Calculated properties

crystal  space group  theory  energy of mixing from Ir2Ni and Co2Ni in the P-3m1 structure [meV/atom]  Poisson's ratio (Hill average)  longitudinal speed of sound in a polycrystal [km/s]  transverse speed of sound in a polycrystal [km/s]  elastic Debye temperature [K]
CoIr5Ni3  P31m, No. 157  GGA-PBEsol  16.38  0.267  5.492  3.097  440.9